B4 Ir4 Lu1 in P42/nmc was studied in r²SCAN, where its calculated E_gap equals 0.0 eV.
K1 Rb1 Se1 in F-43m was studied in HSE, where its calculated E_gap equals 2.8 eV.
F4 Pb2 Se1 Zn1 in Pmn21 was studied in HSE, where its calculated E_gap equals 3.1 eV.
Ba12Ga3AlTe2O24 in Cmmm was studied in HSE, where its calculated E_gap equals 3.7 eV.
H6 Li1 Rb2 Sc1 in Fm-3m was studied in r²SCAN, where its calculated E_gap equals 3.2 eV.
Sr2Ca3CdO6 in Fddd was studied in HSE, where its calculated E_gap equals 4.4 eV.
Within HSE, Cs2 Hg1 S4 Sn1 in Pbca is found to have a calculated E_gap of 3.1 eV.
Rb2Sn2O3 in R-3m was studied in HSE, where its calculated E_gap equals 1.8 eV.